DFT results

crystal & space group & method & net spin moment [Bohr magnetons per atom] \\
\hline
TiFeRuAl & F$\bar{4}$3m & DFT-r2SCAN & 0.00 \\
Ca$_2$Ag$_5$F$_{12}$ & P$\bar{1}$ & DFT-r2SCAN & 0.05 \\